GGA-PBEsol run on N at the asymmetric 52.2° grain boundary (3 -4 0)/(2 -11 10) (Σ75) in fcc Ir, lowest arrangement found, 3.61 solute atoms per nm² (remark: not checked against measurements; the solute changed the boundary's structure) finished: average segregation energy per solute atom (reference: most stable site in bulk Ir, negative if bound) = -2.07 eV